monoclinic zirconium oxide in P2₁/c, #14, oxygen–tantalum complex (Oᵢ–Ta_Zr), charge -1, atom: Zr with 8 O at 2.05 to 2.40 Å, 2.3 Å from the defect
functional: r2SCAN ΔSCF
remark: such values missed their lab check, which had only other elements
Zr 3d core-level shift relative to the perfect crystal: -0.23 eV
initial-state Zr 3d binding-energy shift with respect to the pristine crystal: -0.15 eV
final-state relaxation contribution to the Zr 3d BE shift from the perfect-lattice value: -0.08 eV

orthorhombic Hf₀.₅Zr₀.₅O₂(100) film on an amorphous SiO₂ substrate, Zr atom (bonded to 6 O at 1.96 to 2.43 Å; 2.6 Å from the defect's centre; 1.5 Å into the orthorhombic Hf0.5Zr0.5O2 from the interface) at an O vacancy with added 2 H (charge +4; 0.4 Å into the amorphous SiO2 from the interface) in a stack
functional: r2SCAN ΔSCF on HSE06 geometries
remark: atoms' shifts narrowly missed their lab check; one small model of the interface; the alloy is an ordered stand-in; the passivant doesn't stay bonded at the defect; a final state kept from drawing electrons into an empty level
XPS binding-energy shift of Zr 3d from the same atom's defect-free value: 1.28 eV